Simulation summary

Formula	Space group	Case	Theory	Remark	ω<sub>max</sub>(Γ) [cm⁻¹]
hexagonal LuTe	P-6m2, No. 187	-	LDA	without LO-TO splitting	164
orthorhombic Cu<sub>2</sub>SiS<sub>3</sub>	Cmc2<sub>1</sub>, No. 36	+2.25% biaxial strain in the (010) plane	r²SCAN	without LO-TO splitting	537